Compound & Symmetry & Case & Functional & Remark & net spin magnetization integrated over the cell [μ_B] \\
\hline
Al$_{2}$Ir$_{3}$Ta & No. 123 & Ni$_{\mathrm{Al}}$ center, 1 out of 8 & HISS & doubtful & 2.185 \\